Formula; Symmetry; Case; Theory; Remark; γ_surf [J m⁻²]
Sc2HfP2; #127; (101)-oriented surface, 12.7 Å film; mBEEF; doubtful: it includes the strain energy of another functional's geometry; 1.77
CdZnS2; #33; (100)-oriented surface, 10.2 Å film; r²SCAN; -; 0.45
MnFe7; Cmmm; (010) surface, 5.9 Å film; SevenNet-l3i5 (machine-learned potential); -; 2.34
BaPdCuSb2; #129; (100)-oriented surface, 4.7 Å film; TM; doubtful: it includes the strain energy of another functional's geometry; 0.80
CaAl2Te4; #125; (100)-oriented surface, 4.0 Å film; r²SCAN; -; 0.20
SrHOI; #62; (010)-oriented surface, 8.4 Å film; r²SCAN; -; 0.46
Y2Pd2In; P4/mbm; (100) surface, 7.7 Å film; optB86b-vdW; doubtful: it includes the strain energy of another functional's geometry; 1.53
Sr3MgIn2; #123; (110)-oriented surface, 11.5 Å film; vdW-DF-cx; doubtful: it includes the strain energy of another functional's geometry; 0.75
Y3AuAl3Si2; #189; (10-10)-oriented surface, 17.9 Å film; LDA; doubtful: it includes the strain energy of another functional's geometry; 1.32
USn3; Pm-3m; (111) surface, 7.9 Å film; HSE06; "not the ground state; doubtful: it includes the strain energy of another functional's geometry"; 0.37
ZrTa2Ir2Ga2; R-3m; (10-11) surface, 11.1 Å film; r2SCAN+SOC; doubtful: it includes the strain energy of another functional's geometry; 2.37
NaCl-type SnAs; -; (110)-oriented surface, 12.1 Å film; r2SCAN+rVV10; doubtful: it includes the strain energy of another functional's geometry; 0.70
NiCuAl; #63; (001)-oriented surface, 7.6 Å film; HSE12s; doubtful: it includes the strain energy of another functional's geometry; 1.88
Ti2Cr2C3N; #166; (11-20)-oriented surface, 4.4 Å film; HISS; doubtful: it includes the strain energy of another functional's geometry; 3.01
CsClF6; #148; (11-20)-oriented surface, 15.8 Å film; SevenNet-l3i5 (machine-learned potential); -; 0.01
RbHgF2Br; #11; (010)-oriented surface, 9.7 Å film; PET-MAD-S 1.6 (machine-learned potential); -; 0.20
LaIrAuAl5; #44; (010)-oriented surface, 11.0 Å film; r²SCAN; -; 1.43
Pd5Al2; #15; (001)-oriented surface, 7.1 Å film; GGA-PBEsol; -; 1.82
rhombohedral Po; -; (11-20)-oriented surface, 11.9 Å film; r²SCAN; doubtful; 0.31
Ba2Rh; #164; (11-20)-oriented surface, 8.8 Å film; HSE06; doubtful: it includes the strain energy of another functional's geometry; 0.35
Li2SrGeS4; #121; (100)-oriented surface, 13.0 Å film; PET-OMAD-S (machine-learned potential); -; 0.43
Ta2Nb5; #166; (0001)-oriented surface, 13.3 Å film; vdW-DF3-opt2; -; 2.91
Zr2TaC2N; #156; (11-20)-oriented surface, 6.5 Å film; HSE06; doubtful: it includes the strain energy of another functional's geometry; 3.17
NbAu4Ag; P4/mmm; (110) surface, 4.1 Å film; r²SCAN; -; 1.28
IrAu2Zn5; #139; (100)-oriented surface, 6.0 Å film; r²SCAN; doubtful: the cells may differ in a second way, such as a distortion that only some of them made, so their differences needn't come from the stated change; 1.24
La2PdZn; #11; (100)-oriented surface, 11.1 Å film; r2SCAN+SOC; doubtful: it includes the strain energy of another functional's geometry; 0.68
TiIrPdCu; #216; (110)-oriented surface, 6.4 Å film; HSE12s; doubtful: it includes the strain energy of another functional's geometry; 2.02
V9Cu; Cmmm; (010) surface, 4.0 Å film; r2SCAN+rVV10; -; 2.76
Mg2Pt4Pd2B; #139; (101)-oriented surface, 4.6 Å film; r2SCAN+rVV10; -; 1.92
Nb4O5; #137; (001)-oriented surface, 4.8 Å film; SG4; doubtful: it includes the strain energy of another functional's geometry; 2.16
TaMo3; #225; (110)-oriented surface, 13.4 Å film; EAM (force field); -; 2.21
Sc3RhNi2Sn3; P-62m; (10-10) surface, 18.8 Å film; BEEF-vdW; doubtful: it includes the strain energy of another functional's geometry; 1.43